DD-PBE0 on HSE06 geometries predicts that a defect pair of Si-site Ge and Si-site Be in 4H-SiC [P6₃mc] (4H polytype, charge -1, spin 1/2, on the hexagonal site of Si and the hexagonal site of Si, about C1 symmetry, nucleus: Be with 3 C at 1.83 to 1.84 Å, part of the defect, 2.23 Å from the atom with the most spin) has an isotropic ⁹Be hyperfine coupling a of 2.05 MHz, an axial ⁹Be hyperfine coupling b (A∥ = a + 2b) of -1.36 MHz, a quadrupole coupling eQVzz/h of ⁹Be of 1.56 MHz and a net spin on the atom (in its Voronoi cell) of 0.052 electrons.

RPBE + defect scattering theory gives O at a vacancy of Pt near Pt on Si's site in PtSi [Pnma] (remark: not checked against measurements; the crystal distorts easily, so it may depend on the cell; may depend on the cell's size) a residual resistivity in the dilute limit (averaged over directions) of 55.0 μΩ cm per at.%.

r2SCAN gives a Ga atom (bonded to 4 O; 3.58 Å from the defect) at an O vacancy holding one H (charge -1; as H on metal; the missing O was bonded to 4 Zn; nearest metals Zn at 1.6 Å, Zn at 1.8 Å, Zn at 1.8 Å, Zn at 2.3 Å and Zn at 3.1 Å) in amorphous mixed oxide of indium, gallium and zinc in the atomic proportions 1:3:6 (remark: not checked against measurements; a learned potential made the glass; metals trap two of the electrons, and in HSE06 such forms are almost never as stable as charge +1; without the cell's charged background, about 0.2 eV higher per unit of positive charge; with the core hole its sign may differ) an initial-state Ga 1s binding-energy shift (relative to its element's mean in the defect-free film) of 0.27 eV and an initial-state Ga 1s binding-energy shift (relative to the same atom without the defect) of -0.06 eV.

r2SCAN+rVV10 gives a C atom (in C2H5Zn; bonded to 3 H and C) of the adsorbed product of the step ZnEt2 → ZnEt* + Et* on bare rutile-phase TiO₂ (110) substrate (at a coverage of 0.87/nm²) (remark: the product may have lower forms) a shortest bond length C-H of 1.09 Å, a longest bond length C-H of 1.10 Å, a bond length C-C of 1.53 Å and a height above the adsorbate-free surface's top heavy atom of 1.9 Å.

ωB97M-V//r2SCAN+rVV10 predicts that the reaction Hf(OH)2* + Cl* + H2O(g) → Hf(OH)3* + HCl(g) at a top Hf atom (originally bonded to 4 O and 3 Cl) on chlorinated monoclinic HfO2(-111), with 9.2 Cl per nm² (1.31 nm² cell) (remark: not checked against measurements; a state may be metastable; includes the strain of a crowded layer; may include a rearrangement of the surface) has a reaction energy of the ligand's uptake of -0.10 eV.

PBEsol gives Mg randomly substituted for Si in NiSi [Pnma] (Si-site fraction 12%, overall site fraction 6.2/100) (remark: a cell changed shape, which a film might not allow) a root-mean-square displacement of the atoms from their lattice sites of 0.17 Å and a largest principal strain against the perfect crystal at equal volume (in any cell, uncertain by up to 2 points) of 4.0 %.

r2SCAN molecular dynamics predicts that the Si primary knock-on atom (PKA) in Si₃N₄ (β-Si₃N₄ structure, 4-fold coordinated by N, 182-atom supercell at 0 K, PKA direction [-0.54 0.06 0.49 -1], 34° from the nearest bond direction, impact parameter 0.3 Å with the Si atom 3.0 Å ahead, single trajectory at a PKA energy of 97.2 eV) has a kinetic energy of the struck atom (at 3.5 fs) of 78.45 eV, a kinetic energy of the struck atom (at 4.89 fs) of 68.90 eV, a kinetic energy of the struck atom (at 7.42 fs) of 55.42 eV, a kinetic energy of the struck atom (at 10.86 fs) of 27.94 eV, a kinetic energy of the struck atom (at 16.36 fs) of 9.77 eV and a kinetic energy of the struck atom (at 24.74 fs) of 6.18 eV.

DD-PBE0 on HSE06 geometries predicts that Al-site Pt in wurtzite AlN (charge 0, spin 3/2, about C3v symmetry, nucleus: Al with 4 N at 1.87 to 1.89 Å, 3.1 Å from the atom with the most spin, mean of 3 alike) has a quadrupole coupling eQVzz/h of ²⁷Al of 2.62 MHz and a net spin on the atom (in its Voronoi cell) of 0.008 electrons.